Computed values

According to r2SCAN+SOC, UIr3 in Pm-3m (remark: doubtful: it includes the strain energy of another functional's geometry) has a formation energy of -0.73 eV per atom.
According to PET-MAD-S 1.6+D3(BJ) (machine-learned potential), a sheet of ZrTeS$_4$ in C2/m, monoclinic (1 layer) has a formation energy of -0.88 eV per atom.